* Ba$_{8}$Pt$_{2}$Au$_{3}$ [C2/m, no. 12]: r2SCAN atomic volume 43.9 Å³/atom